At the DFT-HSE06 level, diffusion of the C_O-V_O complex in θ-aluminum oxide (path: the lowest for long-range travel along one line, charge -2) (remark: a rival form or path lies close; not checked against measurements) shows a migration volume (positive if pressure raises the barrier) of -3.5 Å³, a slope of the migration barrier with tensile biaxial strain in the (001) plane of 252 meV/% and a slope of the migration barrier with tensile strain under uniaxial stress along [100] of 198 meV/%.

At the RPBE level, diffusion of the Sn_Ni-V_Ni complex in cubic nickel (Ni) in Fm-3m (path: the lowest for long-range travel) (remark: this method missed its lab check) shows a migration volume (positive if pressure raises the barrier) of 2.0 Å³, a slope of the migration barrier with tensile biaxial strain in the (111) plane (minimum over orientations) of -41 meV/%, a slope of the migration barrier with tensile biaxial strain in the (111) plane (maximum over orientations) of -23 meV/%, a slope of the migration barrier with tensile strain under uniaxial stress along [100] (minimum over orientations) of -82 meV/% and a slope of the migration barrier with tensile strain under uniaxial stress along [100] (maximum over orientations) of 42 meV/%.

According to DFT-HSE06, Ru_i diffusion in rhombohedral LAO in R-3c (path: the lowest for long-range travel, charge +1) (remark: rough, as the host's stress is far from linear; a rival form or path lies close; an unconfirmed saddle; depends on the cell's size; not checked against measurements) has a migration volume (positive if pressure raises the barrier) of 4.8 Å³.

According to DFT-PBEsol, vacancy-mediated vanadium diffusion on the Co sublattice in hcp cobalt in P6_3/mmc (path: the lowest for long-range travel) (remark: a rival form or path lies close; the same calculation in RPBE missed its lab check) has a migration volume (positive if pressure raises the barrier) of 1.7 Å³, a slope of the migration barrier with tensile biaxial strain in the (001) plane of -26 meV/%, a slope of the migration barrier with tensile strain under uniaxial stress along [100] (minimum over orientations) of -43 meV/% and a slope of the migration barrier with tensile strain under uniaxial stress along [100] (maximum over orientations) of 52 meV/%.